r²SCAN gives In at the Σ5 (001) twist grain boundary in fcc Cu (one solute atom per 0.64 nm²) (remark: only its sign was checked against measurements) a change in ideal work of separation per segregant atom, Rice-Wang thermodynamic model, segregant at its most favourable site on either fracture surface (negative if embrittling) of -0.57 eV and a segregation-induced change in ideal work of fracture per unit area, solute at its most stable site on either fracture surface of -0.14 J m⁻².

r²SCAN gives Si at the Σ19 (116)[1-10] STGB in bcc Mo (0.61 nm² per solute atom) (remark: only its sign was checked against measurements) a change in ideal work of separation per segregant atom, Rice-Wang thermodynamic model, segregant at its most favourable site on either fracture surface (negative if embrittling) of -0.12 eV and a segregation-induced change in ideal work of fracture per unit area, solute at its most stable site on either fracture surface of -0.03 J m⁻².